## Fr2CdH4 (I4/mmm, tetragonal), at the lattice parameters of Fr2MgH4
SOGGA results
calculated band gap: 1.4 eV

## Ni3Sn4 (C2/m, monoclinic), pressure: 5 GPa
r2SCAN results
remark: without LO-TO splitting
ω_max(Γ): 262 1/cm

## Ti4C2SSe (P-6m2)
PBEsol results
E_form: -1.3 eV per atom

## Ca4Pd4ZnHg (C2/m, monoclinic)
r2SCAN results
mean atomic volume: 22 A^3/atom

## TlSbTeO6 (P312, trigonal)
LMBJ results
direction-averaged hole mass mh (harmonic mean): 1.022 m₀

## SbTe (I4/mmm, tetragonal)
HSE06 results
mean density of states in a window of roughly ±0.2 eV centred on EF: 0.310 states/eV per atom
average vF: 13.19 10⁵ m/s

## SrPbHf2S5O (Imm2)
PBEsol results
E_form: -1.7 eV per atom

## Sc3Zr2TiCo6 (Cmmm, orthorhombic), -1.2% (001) biaxial strain
r2SCAN results
remark: doubtful
largest Ti–ligand distance in the first coordination shell: 2.657 angstrom
strain component in the direction normal to (001): 0.743 %